crystal; symmetry; system; theory; result
Br1 F2 K1; P63/mmc; on the lattice of RbBrF2; rSCAN; calculated Eg^dir 3.195 eV
Br6 Ge1 K2 Pb1; R3; -; r2SCAN+rVV10; hole effective mass mh* harmonically averaged over directions 0.357 mₑ